Task: estimate the r2SCAN on HSE06 geometries result for a pair made of chlorine at the oxygen position and the oxygen vacancy in monoclinic zirconium oxide (P2_1/c, monoclinic) (charge 0, spin 1/2, on the O site with 3 Zr at a mean 2.09 Å and the O site with 3 Zr at a mean 2.09 Å, about C1 symmetry, nucleus: Zr with 7 O at 2.06 to 2.25 Å, 3.36 Å from the atom with the most spin) (remark: not checked against measurements).
Answer: ⁹¹Zr quadrupole coupling constant CQ -27.8 MHz